Computed values

According to DFT-HSE06, a W–Sc defect pair (W<sub>Hf</sub>–Sc<sub>Hf</sub>) in baddeleyite-type hafnium oxide (charge +2, spin 1/2, about C1 symmetry, nucleus: O with 3 Hf at 2.03 to 2.16 Å, 2.75 Å from the atom with the most spin) has a smallest-magnitude principal value of the ¹⁷O hyperfine tensor of 0.57 MHz, a ¹⁷O principal hyperfine coupling constant (middle by magnitude) of 0.99 MHz, a largest-magnitude principal value of the ¹⁷O hyperfine tensor of -29.3 MHz and an A<sub>iso</sub>^core(¹⁷O) of 8.43 MHz.
According to DFT-HSE06, Cr on Sn's site in rutile SnO2 (P42/mnm) (charge 0, spin 1, about D2h symmetry, nucleus: O with 3 Sn at 2.05 to 2.07 Å, 3.8 Å from the atom with the most spin, mean of 4 alike) has a smallest-magnitude principal value of the ¹⁷O hyperfine tensor of -1.55 MHz, a ¹⁷O principal hyperfine coupling constant (middle by magnitude) of -2.05 MHz, a largest-magnitude principal value of the ¹⁷O hyperfine tensor of -2.83 MHz and an A<sub>iso</sub>^core(¹⁷O) of 0.22 MHz.
According to DFT-HSE06, Hf-site Ni in hafnon (hafnium silicate) (charge 0, spin 1, about C1 symmetry, nucleus: O with 1 Si at 1.61 Å, 1 Ni at 2.04 Å and 1 Hf at 2.21 Å, 2.04 Å from the atom with the most spin) has a smallest-magnitude principal value of the ¹⁷O hyperfine tensor of -22.2 MHz, a ¹⁷O principal hyperfine coupling constant (middle by magnitude) of -22.4 MHz, a largest-magnitude principal value of the ¹⁷O hyperfine tensor of -32.3 MHz and an A<sub>iso</sub>^core(¹⁷O) of 1.61 MHz.
According to DFT-HSE06, Rh on Al's site in alpha-Al2O3 (R-3c) (charge -2, spin 1, about C3 symmetry, nucleus: O with 4 Al at 1.84 to 2.00 Å, 4.83 Å from the atom with the most spin, mean of 3 alike) has a smallest-magnitude principal value of the ¹⁷O hyperfine tensor of -1.04 MHz, a ¹⁷O principal hyperfine coupling constant (middle by magnitude) of -1.06 MHz, a largest-magnitude principal value of the ¹⁷O hyperfine tensor of -1.93 MHz and an A<sub>iso</sub>^core(¹⁷O) of 0.14 MHz.
At the DFT-HSE06 level, a N–Al defect pair (N<sub>O</sub>–Al<sub>Ge</sub>) in rutile germanium dioxide (charge +1, spin 1/2, about C1 symmetry, nucleus: O with 3 Ge at 1.85 to 1.92 Å, 2.5 Å from the atom with the most spin) (remark: this charge is never the stable one) shows a smallest-magnitude principal value of the ¹⁷O hyperfine tensor of -1.67 MHz, a ¹⁷O principal hyperfine coupling constant (middle by magnitude) of -2.00 MHz, a largest-magnitude principal value of the ¹⁷O hyperfine tensor of -11.5 MHz and an A<sub>iso</sub>^core(¹⁷O) of 2.06 MHz.
According to DFT-HSE06, Al on Zr's site next to a vacancy of O in monoclinic ZrO2 (P21/c) (charge +2, spin 1/2, on the O site with 3 Zr at a mean 2.09 Å, about C1 symmetry, nucleus: O with 1 Al at 1.85 Å and 2 Zr at 2.09 to 2.20 Å, 2.38 Å from the atom with the most spin) has a smallest-magnitude principal value of the ¹⁷O hyperfine tensor of -14.5 MHz, a ¹⁷O principal hyperfine coupling constant (middle by magnitude) of -15.0 MHz, a largest-magnitude principal value of the ¹⁷O hyperfine tensor of -73.4 MHz and an A<sub>iso</sub>^core(¹⁷O) of 16.2 MHz.
At the DFT-HSE06 level, a H–N defect pair (H<sub>i</sub>–N<sub>O</sub>) in A-lanthanum oxide (charge -1, spin 1/2, on the O site with 6 La at a mean 2.73 Å, about C3v symmetry, nucleus: O with 4 La at 2.33 to 2.42 Å, 3.82 Å from the atom with the most spin, mean of 3 alike) (remark: this charge is never the stable one) shows a smallest-magnitude principal value of the ¹⁷O hyperfine tensor of 1.58 MHz, a ¹⁷O principal hyperfine coupling constant (middle by magnitude) of 1.63 MHz, a largest-magnitude principal value of the ¹⁷O hyperfine tensor of -5.74 MHz and an A<sub>iso</sub>^core(¹⁷O) of 1.58 MHz.
At the DFT-HSE06 level, Ti-site Ag in tetragonal strontium titanate (charge 0, spin 1/2, about C1 symmetry, nucleus: O with 1 Ti at 1.96 Å, 1 Ag at 1.99 Å and 3 Sr at 2.62 to 2.82 Å, 1.99 Å from the atom with the most spin) (remark: this charge is never the stable one; some of the distortion may be the host's own) shows a smallest-magnitude principal value of the ¹⁷O hyperfine tensor of -8.99 MHz, a ¹⁷O principal hyperfine coupling constant (middle by magnitude) of -9.01 MHz, a largest-magnitude principal value of the ¹⁷O hyperfine tensor of -26.9 MHz and an A<sub>iso</sub>^core(¹⁷O) of 4.54 MHz.
At the DFT-HSE06 level, Ga-site Fe in monoclinic gallium oxide (charge -1, spin 2, on the Ga site with 6 O at a mean 2.00 Å, about Cs symmetry, nucleus: O with 2 Ga at 1.80 to 1.89 Å and 1 Fe at 2.08 Å, 2.08 Å from the atom with the most spin, mean of 2 alike) shows a smallest-magnitude principal value of the ¹⁷O hyperfine tensor of -8.55 MHz, a ¹⁷O principal hyperfine coupling constant (middle by magnitude) of -10.4 MHz, a largest-magnitude principal value of the ¹⁷O hyperfine tensor of -14.7 MHz and an A<sub>iso</sub>^core(¹⁷O) of 1.24 MHz.
At the DFT-HSE06 level, a Ta–La defect pair (Ta<sub>Hf</sub>–La<sub>Hf</sub>) in ordered Hf<sub>0.5</sub>Zr<sub>0.5</sub>O<sub>2</sub> (#7) (polar orthorhombic phase, Hf and Zr in alternate (001) planes, charge +1, spin 1/2, about C1 symmetry, nucleus: O with 1 O at 2.08 Å, 1 Hf at 2.10 Å, 1 Zr at 2.10 Å and 1 La at 2.32 Å, with the most spin) (remark: a lower, rearranged state exists) shows a smallest-magnitude principal value of the ¹⁷O hyperfine tensor of 26.1 MHz, a ¹⁷O principal hyperfine coupling constant (middle by magnitude) of 27.1 MHz, a largest-magnitude principal value of the ¹⁷O hyperfine tensor of -232 MHz and an A<sub>iso</sub>^core(¹⁷O) of 74.0 MHz.
According to DFT-HSE06, a F–Ca defect pair (F<sub>O</sub>–Ca<sub>Y</sub>) in C-type yttrium oxide (charge +1, spin 1/2, on the Y site with 6 O at a mean 2.28 Å, about C1 symmetry, nucleus: O with 4 Y at 2.22 to 2.38 Å, 2.97 Å from the atom with the most spin) has a smallest-magnitude principal value of the ¹⁷O hyperfine tensor of 0.55 MHz, a ¹⁷O principal hyperfine coupling constant (middle by magnitude) of 0.75 MHz, a largest-magnitude principal value of the ¹⁷O hyperfine tensor of -24.5 MHz and an A<sub>iso</sub>^core(¹⁷O) of 7.07 MHz.
According to DFT-HSE06, a K–Ga defect pair (K<sub>i</sub>–Ga<sub>Si</sub>) in α-quartz silica (charge +1, spin 1/2, about C1 symmetry, nucleus: O with 1 Si at 1.62 Å, 1 Ga at 1.81 Å and 1 K at 2.77 Å, 2.47 Å from the atom with the most spin) (remark: HSE06, which gave the structure, may spread the hole too far) has a smallest-magnitude principal value of the ¹⁷O hyperfine tensor of 11.2 MHz, a ¹⁷O principal hyperfine coupling constant (middle by magnitude) of 11.8 MHz, a largest-magnitude principal value of the ¹⁷O hyperfine tensor of -99.8 MHz and an A<sub>iso</sub>^core(¹⁷O) of 31.1 MHz.